Computed values

compound; space group; case; functional; remark; result
a free-standing (111) film of 4 cation layers cut from polar orthorhombic (Pca21) ZrO2; -; polar axis c, bare; r2SCAN on r2SCAN+rVV10 geometries; not checked against measurements; "ΔE_bulk of the parent phase relative to the m-phase (P21/c) 50.0 meV per cation; ΔE_vac (P+ surface minus P− surface) -1.06 eV"
the gas-phase reaction TaBr5 + H2O → TaBr4(OH) + HBr; -; -; transition-state theory on r2SCAN-D4//PBE0-D3(BJ); "not checked against measurements; the barrier from the reactants' complex may be much higher"; "log10 of the pseudo-first-order rate constant in s⁻¹ at 100 Pa of co-reactant and 200 °C 2.4; log10 of the pseudo-first-order rate constant in s⁻¹ at 100 Pa of co-reactant and 300 °C 2.5; log10 of the pseudo-first-order rate constant in s⁻¹ at 100 Pa of co-reactant and 400 °C 2.5"
the reaction CH3C(O)CCHC(CCH)CH(C)CH2* → CH2CH(C)C(CCH)CHC* + CH3CO* on Ru(10-15); -; -; optB88-vdW//rev-vdW-DF2; the same calculation in rev-vdW-DF2 missed its lab check; activation energy from the adsorbed reactant 0.68 eV
β polymorph of Si₃N₄ with 6.0 OH and 6.0 NH per nm² on its (0001) facet; -; recoil ejection of NH from the surface, entire NH fragment knocked perpendicularly away from the surface, initially held by 2 N–Si bonds with its N atom 1.35 Å lower than the highest atom, lateral cell area 1.50 nm², 0 K; r2SCAN molecular dynamics; "not checked against measurements; may be off, as the trajectory didn't conserve energy well; the threshold for a recoil of one of its atoms alone could be quite different"; "recoil ejection threshold 11.1 eV; ratio of the threshold recoil energy T_th to the fixed-atom removal energy E_rem 1.47"
α-cristobalite SiO2(101) with 4.9 single silanols per nm²; -; band of the O-H stretch of weakly hydrogen-bonded OH bonded to Si (one mode per cell) at the reacting site after the step O-H* + GaMe3 → O-GaMe2* + CH4, 1.6 nm² cell; rev-vdW-DF2; the product may have lower forms; average bond length for the stretching mode 0.986 Å
gaseous AsCl2(OEt); -; name: dichloro(ethoxy)arsine; ωB97M-V without VV10//ωB97X-D3(BJ); -; μ 1.51 D
theta-Al2O3; C2/m; N on O's site next to a vacancy of Al, in its lowest form at each charge; DD-r2SCAN; not checked against measurements; "relaxation volume of the defect with charge -2, electron chemical potential at the VBM -0.6 Å^3; charge-state -2 relaxation volume, Fermi level pinned to the conduction band edge -15.1 Å^3"
amorphous InGaZnO₄; -; "Zn atom (bonded to 3 O and 1 H; to 4 O without the defect; 1.73 Å from the defect) at interstitial H (charge -1; as H on metal; nearest metals Zn at 1.7 Å, Zn at 1.7 Å, Zn at 2.6 Å, Zn at 2.8 Å and Zn at 3.3 Å)"; HSE06 on r2SCAN geometries; "such values missed their lab check; a learned potential made the glass; usually not the lowest form at this charge; includes a lasting rearrangement of the glass"; ⁶⁷Zn NMR quadrupolar coupling parameter C_Q 23.8 MHz